Si<sub>30</sub>C<sub>10</sub>O<sub>55</sub>H<sub>30</sub> supercell representing OSG (SiCOH) with 1 terminal methyl per 3 Si, reaction Si-O + H2O → Si-OH + H-O of one molecule with one Si-O bond, one bond selected for low E<sub>TS</sub>, r = 1.62 Å, CN(attacked Si) = 4 O, CN(leaving O) = 2 Si, θ(Si–O–Si) = 122° | rev-vdW-DF2 on r2SCAN+rVV10 geometries (remark: not checked against measurements; the glass is a bond-switching model) | E(pre-reaction complex) − E(empty glass) − E(free molecule): -0.38 eV
CH<sub>2</sub>CH(CH<sub>2</sub>)O* + O* -> CH<sub>2</sub>CH(CH)O* + OH* on Rh (211) | rev-vdW-DF2 (remark: this method missed its lab check) | E<sub>a</sub> relative to separately adsorbed reactants: 1.18 eV
amorphous In-Ga-O with In:Ga = 1:5, In atom (neighbours O at 2.07, 2.12, 2.16, 2.26, 2.29 and 2.52 Å; nearest metal Ga at 2.90 Å; 4.47 Å from the defect) at an O vacancy (charge +1; the missing O was bonded to 3 Ga; nearest metals Ga at 1.6 Å, Ga at 1.8 Å, Ga at 2.1 Å, Ga at 3.2 Å and Ga at 3.9 Å) | DFT (r2SCAN) (remark: not checked against measurements; a learned potential made the glass; this method's Ga and In couplings were 30 to 70% too small in two measured radicals; the isotropic part lacks core polarization; this form is never the stable one in HSE06) | ¹¹⁵In isotropic hyperfine coupling constant: 45.2 MHz | ¹¹⁵In hyperfine interaction along the principal axis of weakest coupling: 43.1 MHz | principal ¹¹⁵In hyperfine coupling constant of intermediate magnitude: 43.8 MHz | ¹¹⁵In HFCC (largest-magnitude principal component): 48.8 MHz
otherwise H-saturated Ge(110), reaction PH2C(CH3)3(g) → PH2* + C(CH3)3* (dissociative adsorption) at two bonded surface atoms (bare Ge and bare Ge), lateral cell area of 1.36 nm² | r2SCAN+rVV10 | zero-point energy correction to the adsorption energy before reaction: 0.04 eV | ZPE(product) − ZPE(separated reactants): -0.01 eV